DFT (r2SCAN) predicts that a nearest-neighbor Mg$_\text{Zr}$–Sc$_\text{Zr}$ pair in monoclinic O$_2$Zr (P2$_1$/c) has a metastable double acceptor level (−2/−1) above E$_v$ of 0.98 eV and a metastable triple acceptor level (−3/−2) above E$_v$ of 0.69 eV.

CCSD(T) embedded in RPA+ gives He interstitial migration in corundum Al$_2$O$_3$ (neutral charge state) (remark: this method missed its lab check) an energy barrier for migration in three dimensions of 2.39 eV.